First-principles data

[HSE06 hybrid DFT] m-HfO2, copper in an interstitial position (Cu_i), charge +2, spin 1/2, about Ci symmetry, nucleus: O with 1 Cu at 1.91 Å and 3 Hf at 2.15 to 2.21 Å, 1.91 Å from the atom with the most spin, mean of 2 alike: site-projected net spin of p character (PAW sphere) = 0.077 electrons
[HSE06 hybrid DFT] quartz (SiO2) (P3221), vacancy-lithium pair (V_Si–Li_i), charge -2, spin 1/2, about C1 symmetry, nucleus: O with 1 Si at 1.59 Å and 1 Li at 1.86 Å, 2.32 Å from the atom with the most spin (remark: HSE06, which gave the structure, may spread the hole too far): site-projected net spin of p character (PAW sphere) = 0.282 electrons
[HSE06 hybrid DFT] beta-Si3N4 (P63/m), B on Si's site next to P on Si's site, charge +1, spin 1/2, about C1 symmetry, nucleus: N with 1 B at 1.71 Å and 2 Si at 1.82 Å, with the most spin: site-projected net spin of p character (PAW sphere) = 0.494 electrons
[HSE06 hybrid DFT] theta-Al2O3 (C2/m), F on O's site, charge 0, spin 1/2, on the O site with 3 Al at a mean 1.79 Å, about Cs symmetry, nucleus: O with 3 Al at 1.76 to 1.87 Å, 3.05 Å from the atom with the most spin (remark: this charge is never the stable one): site-projected net spin of p character (PAW sphere) = 0.015 electrons